Computed values

At the DFT (r2SCAN) level, ZrNbSi2Bi2 (P4mm) (remark: doubtful) shows an electronic density of states near the Fermi level (within about 0.2 eV) of 0.304 states/eV per atom.
At the WC level, In2Sn5 (R-3m) (remark: doubtful) shows an electronic density of states near the Fermi level (within about 0.2 eV) of 0.442 states/eV per atom.
At the DFT (PBEsol) level, InBiSe2 (P4/mmm) (remark: doubtful) shows an electronic density of states near the Fermi level (within about 0.2 eV) of 0.432 states/eV per atom and an avg. Fermi velocity vF of 4.955 10⁵ m/s.
According to optB88-vdW, TiRu2Al5 (Cm) has an electronic density of states near the Fermi level (within about 0.2 eV) of 0.602 states/eV per atom.
At the DFT (r2SCAN) level, TaMoCo2 (P2_1/m) shows an electronic density of states near the Fermi level (within about 0.2 eV) of 0.887 states/eV per atom.
At the DFT (PBEsol) level, Ta4Re (I4/m) (under 15 GPa pressure) shows an electronic density of states near the Fermi level (within about 0.2 eV) of 0.739 states/eV per atom.
According to rev-vdW-DF2, Zr2S2SeTe (Cm) (under 1 GPa pressure) has an electronic density of states near the Fermi level (within about 0.2 eV) of 0.124 states/eV per atom.
At the DFT (PBEsol) level, TaRhAu (I4mm) shows an electronic density of states near the Fermi level (within about 0.2 eV) of 0.592 states/eV per atom and an avg. Fermi velocity vF of 3.567 10⁵ m/s.
According to vdW-DF-cx, TaS2 (Fmm2) has an electronic density of states near the Fermi level (within about 0.2 eV) of 0.779 states/eV per atom and an avg. Fermi velocity vF of 2.649 10⁵ m/s.
According to DFT (r2SCAN), Sc4PtAg3 (P4/mmm) has an electronic density of states near the Fermi level (within about 0.2 eV) of 0.694 states/eV per atom, a Voigt–Reuss–Hill shear modulus of 34.40 GPa, a VRH-averaged elastic modulus E of 92.62 GPa, an elastic constant C11 of 134.7 GPa, an elastic constant C12 of 87.08 GPa and an elastic constant C13 of 84.58 GPa.
According to DFT (r2SCAN), Ru2NiGeSi2 (P4/mmm) has an electronic density of states near the Fermi level (within about 0.2 eV) of 0.316 states/eV per atom, a Voigt–Reuss–Hill shear modulus of 83.23 GPa, a VRH-averaged elastic modulus E of 223.6 GPa, an elastic constant C11 of 379.6 GPa, an elastic constant C12 of 153.6 GPa and an elastic constant C13 of 167.3 GPa.
According to DFT-LDA, KNp2Te6 (Immm) has an electronic density of states near the Fermi level (within about 0.2 eV) of 2.269 states/eV per atom, a spin polarization near EF of 94.38 % and a largest single-site spin moment (m_max) of 3.326 μ_B.
According to DFT-LDA, BaSrNi2Sn2 (Cm) (+1.5% biaxial strain in the (001) plane) has an electronic density of states near the Fermi level (within about 0.2 eV) of 0.624 states/eV per atom.
According to DFT (PBEsol), Mg4Sc5Ni (P4/mmm) (uniaxial strain ∥ [001]: +2%) has an electronic density of states near the Fermi level (within about 0.2 eV) of 1.030 states/eV per atom, a strain energy per atom of 0.935 meV per atom and an applied uniaxial stress (σ > 0 for tension) of 0.763 GPa.
According to DFT-LDA, Cr4Zn2CAs (P-3m1) has an electronic density of states near the Fermi level (within about 0.2 eV) of 0.991 states/eV per atom, a spin polarization near EF of 4.05 % and a largest single-site spin moment (m_max) of 0.386 μ_B.
According to DFT (r2SCAN), zincblende MoN has an electronic density of states near the Fermi level (within about 0.2 eV) of 1.049 states/eV per atom, an avg. Fermi velocity vF of 3.817 10⁵ m/s and an energy per atom referenced to the P63/mmc structure of 370.3 meV per atom.